Task: estimate the r²SCAN+rVV10 result for GeSi5 [P-3m1, no. 164].
Answer: magnetization M 0.0 μB per atom

Task: estimate the HSE06+D3 result for BiOF2 [P-1, no. 2].
Answer: magnetization M 0.0 μB per atom

Q: What does DFT-r2SCAN give for InGeAsS [R3m, no. 160]?
A: The magnetization M is 0.0 μB per atom.

Task: estimate the DFT-r2SCAN result for Ac4AsS3 [C2/m, no. 12].
Answer: magnetization M 0.0 μB per atom

Task: estimate the r²SCAN+rVV10 result for Rb4Pd [Pmmn, no. 59].
Answer: magnetization M 0.0 μB per atom

Q: What does r²SCAN+rVV10 give for Bi2GaI4 [P-421m]?
A: The magnetization M is 0.0 μB per atom.

Task: estimate the DFT-r2SCAN result for Se6S2 [P21/c, no. 14].
Answer: magnetization M 0.0 μB per atom

Task: estimate the DFT-HSE06 result for Sr2CaWO6 [P21/c, no. 14].
Answer: magnetization M 0.0 μB per atom

Q: What does DFT-r2SCAN give for TiTa5C6 [C2/m, no. 12]?
A: The magnetization M is 0.0 μB per atom.

Q: What does DFT-r2SCAN give for MgHfAlB6 [P6mm, no. 183]?
A: The magnetization M is 0.0 μB per atom.

Q: What does DFT-r2SCAN give for Be6Al6C3Se5S4 [P2, no. 3]?
A: The magnetization M is 0.0 μB per atom.

Task: estimate the DFT-PBEsol result for BaCu3AuTe2 [P4/nmm, no. 129].
Answer: magnetization M 0.0 μB per atom